DFT results

crystal, case, functional, remark, result
amorphous SiO2 surface at a coverage of 4.1 OH per nm², "O atom (in a molecule with no bond to the surface; bonded to H and S; donating an H bond to O) of intact adsorbed MeSO3H, at a coverage of 0.69/nm²", PBEsol ΔSCF on r2SCAN+rVV10 geometries, "its lab check passed, but had no case like this; one small patch, and a learned potential made the glass; the surface is metastable, as it has a lower form", binding energy E_b of the oxygen 1s level with respect to the vacuum level of the surface without adsorbates (calibrated to one measured line) 539.05 eV; O 1s BE shift from the substrate signal 0.88 eV
a-In–Ga–Zn–O with cation ratio In:Ga:Zn = 1:1:4, "In atom (neighbours O at 2.15, 2.16, 2.18, 2.23, 2.24 and 2.38 Å; nearest metal Ga at 3.04 Å; 5.19 Å from the defect) at an O vacancy (charge +1; the missing O was bonded to 1 In, 1 Ga and 1 Zn; nearest metals In at 1.9 Å, Zn at 2.2 Å, Ga at 2.8 Å, Zn at 3.1 Å and Zn at 3.3 Å)", DFT-r2SCAN, not checked against measurements; a learned potential made the glass; it may ionize in a larger cell; this method's Ga and In couplings were 30 to 70% too small in two measured radicals; the isotropic part lacks core polarization; this form is never the stable one in HSE06, A_iso(¹¹⁵In) 151 MHz; principal value of A(¹¹⁵In) with the smallest magnitude 149 MHz; intermediate-magnitude principal value of the ¹¹⁵In hyperfine tensor 150 MHz; strongest principal hyperfine coupling to the indium-115 nucleus 153 MHz
gaseous NiH(CH3O)(CO)3, -, ωB97X-D3(BJ), -, permanent dipole moment 2.36 D
the second transition state in the aqueous cleavage of the Si-N bond of Si(NH2)3-NH2 (a cluster model of silicon nitride) by HF2⁻, "3 further explicit waters, etchant at 1 mol/L, associative path; at this point: Si-N breaks", ωB97M-V/SMD//B3LYP-D4, -, Wiberg index of the scissile Si–N bond to the leaving group 0.18; IAO charge on the central Si atom 1.80 e; charge of the departing N atom in the intrinsic atomic orbital basis -0.81 e